Calculated properties

Q: What does DFT (PBEsol) give for orthorhombic V2WC2 [#36] (remark: doubtful: two programs disagree under PBEsol)?
A: The optical reflectivity at a wavelength of 589 nm is 50.63 %, the 589 nm extinction coefficient is 2.882 and the 193 nm extinction coefficient is 2.280.

Task: estimate the HSE06+BSE result for cubic KNbO3 [#221] (uniaxially strained by +1% along [001], zero transverse strain).
Answer: optical reflectivity at a wavelength of 589 nm 20.63 % and refractive index at a wavelength of 589 nm 2.664
In the lab, unstrained KNbO3 (Amm2) shows a refractive index of 2.3.